Computed values

rVV10 run on monoclinic HfMoPtS₆ in Cm finished: atomic volume = 20.3 Å3/atom